| Crystal | Case | Theory | Remark | Reaction energy at infinite separation of the adsorbed species [eV] |
|---|---|---|---|---|
| reaction MoCp(CO)(NO)* → MoCp(NO)* + CO* on Mo(321) | - | r2SCAN+rVV10//rev-vdW-DF2 | this method puts whole depositions too far uphill | 0.09 |
| protonation of adsorbed acac by HCOOH* to form Hacac* and HCOO* on Ru(10-11) | Hacac: acetylacetone (enol), acac: acetylacetonate | rev-vdW-DF2 | not checked against measurements | -0.17 |